Calculated properties

We ran HSE06 hybrid DFT on Al on Ge's site next to As on Ge's site in rutile GeO2 (P42/mnm) (in its lowest form at each charge) (remark: not checked against measurements) and found that its change in formation energy at a hydrostatic volume change of -1.5% (charge 0) is -41 meV, its change in formation energy at a hydrostatic volume change of +1.5% (charge 0) is 36 meV, its change in formation energy at -2% biaxial strain in the (001) plane (charge 0) is -53 meV, its change in formation energy at +2% biaxial strain in the (001) plane (charge 0) is 22 meV, its change in formation energy at -1% strain under uniaxial stress along [100] (charge 0) is -5 meV and its change in formation energy at +1% strain under uniaxial stress along [100] (charge 0) is 5 meV.

When the C–C complex (C_O–C_O) in corundum (aluminum(III) oxide) (ground-state configuration in each charge state) is calculated with HSE06 hybrid DFT (remark: the supercell may bias an open shell's anisotropy; not checked against measurements), the change in formation energy at a hydrostatic volume change of -1.5% (charge +1, Fermi level at the valence band top) is 240 meV, the change in formation energy at a hydrostatic volume change of +1.5% (charge +1, Fermi level at the valence band top) is -242 meV, the change in formation energy at -2% biaxial strain in the (001) plane (charge +1, Fermi level at the valence band top) is 576 meV, the change in formation energy at -1% strain under uniaxial stress along [100] in the most favourable orientation (charge +1, Fermi level at the valence band top) is 91 meV and the change in formation energy at +1% strain under uniaxial stress along [100] in the most favourable orientation (charge +1, Fermi level at the valence band top) is -76 meV.

When the O–Al complex (Oᵢ–Al_Si) in 4H-carborundum (P6₃mc) (ground-state configuration in each charge state) is calculated with HSE06 hybrid DFT (remark: not checked against measurements), the change in formation energy at a hydrostatic volume change of -1.5% (charge 0) is 286 meV, the change in formation energy at a hydrostatic volume change of +1.5% (charge 0) is -278 meV, the change in formation energy at -2% biaxial strain in the (001) plane (charge 0) is 535 meV, the change in formation energy at +2% biaxial strain in the (001) plane (charge 0) is -612 meV, the change in formation energy at -1% strain under uniaxial stress along [100] in the most favourable orientation (charge 0) is 65 meV and the change in formation energy at +1% strain under uniaxial stress along [100] in the most favourable orientation (charge 0) is -145 meV.

When O on N's site next to S on N's site in wurtzite AlN (P63mc) (in its lowest form at each charge) is calculated with HSE06 hybrid DFT (remark: not checked against measurements), the change in formation energy at a hydrostatic volume change of -1.5% (charge 0) is 337 meV, the change in formation energy at a hydrostatic volume change of +1.5% (charge 0) is -331 meV, the change in formation energy at -2% biaxial strain in the (001) plane (charge 0) is 561 meV, the change in formation energy at +2% biaxial strain in the (001) plane (charge 0) is -625 meV, the change in formation energy at -1% strain under uniaxial stress along [100] in the most favourable orientation (charge 0) is 58 meV and the change in formation energy at +1% strain under uniaxial stress along [100] in the most favourable orientation (charge 0) is -164 meV.

When the Sc–S complex (Sc_Hf–S_O) in m-hafnium(IV) oxide (ground-state configuration in each charge state) is calculated with HSE06 hybrid DFT (remark: not checked against measurements), the change in formation energy at a hydrostatic volume change of -1.5% (charge +1, Fermi level at the valence band top) is 107 meV, the change in formation energy at a hydrostatic volume change of +1.5% (charge +1, Fermi level at the valence band top) is -117 meV, the change in formation energy at -2% biaxial strain in the (001) plane (charge +1, Fermi level at the valence band top) is 377 meV, the change in formation energy at +2% biaxial strain in the (001) plane (charge +1, Fermi level at the valence band top) is -404 meV, the change in formation energy at -1% strain under uniaxial stress along [100] (charge +1, Fermi level at the valence band top) is 36 meV and the change in formation energy at +1% strain under uniaxial stress along [100] (charge +1, Fermi level at the valence band top) is -38 meV.

When the Se–Pt complex (Se_Si–Pt_Si) in diamond cubic elemental silicon (Fd3̄m) (ground-state configuration in each charge state) is calculated with HSE06 hybrid DFT, the change in formation energy at a hydrostatic volume change of -1.5% (charge +2, Fermi level at the valence band top) is 24 meV, the change in formation energy at a hydrostatic volume change of +1.5% (charge +2, Fermi level at the valence band top) is -25 meV, the change in formation energy at -2% biaxial strain in the (001) plane in the most favourable orientation (charge +2, Fermi level at the valence band top) is 169 meV, the change in formation energy at +2% biaxial strain in the (001) plane in the most favourable orientation (charge +2, Fermi level at the valence band top) is 243 meV, the change in formation energy at -1% strain under uniaxial stress along [110] in the most favourable orientation (charge +2, Fermi level at the valence band top) is 90 meV and the change in formation energy at +1% strain under uniaxial stress along [110] in the most favourable orientation (charge +2, Fermi level at the valence band top) is 0 meV.

When Os substituting for Ga (Os_Ga) in α-gallium mononitride (ground-state configuration in each charge state) is calculated with HSE06 hybrid DFT (remark: not checked against measurements), the change in formation energy at a hydrostatic volume change of -1.5% (charge +2, Fermi level at the valence band top) is 93 meV, the change in formation energy at a hydrostatic volume change of +1.5% (charge +2, Fermi level at the valence band top) is -90 meV, the change in formation energy at -2% biaxial strain in the (001) plane (charge +2, Fermi level at the valence band top) is 366 meV, the change in formation energy at +2% biaxial strain in the (001) plane (charge +2, Fermi level at the valence band top) is -86 meV, the change in formation energy at -1% strain under uniaxial stress along [100] in the most favourable orientation (charge +2, Fermi level at the valence band top) is 132 meV and the change in formation energy at +1% strain under uniaxial stress along [100] in the most favourable orientation (charge +2, Fermi level at the valence band top) is 5 meV.

When the Zn–Fe complex (Zn_Ga–Fe_Ga) in beta-gallium sesquioxide (ground-state configuration in each charge state) is calculated with HSE06 hybrid DFT (remark: the supercell may bias an open shell's anisotropy; not checked against measurements), the change in formation energy at a hydrostatic volume change of -1.5% (charge 0) is 25 meV, the change in formation energy at a hydrostatic volume change of +1.5% (charge 0) is -27 meV, the change in formation energy at -2% biaxial strain in the (001) plane (charge 0) is 13 meV, the change in formation energy at +2% biaxial strain in the (001) plane (charge 0) is -38 meV, the change in formation energy at -1% strain under uniaxial stress along [100] (charge 0) is -1 meV and the change in formation energy at +1% strain under uniaxial stress along [100] (charge 0) is -9 meV.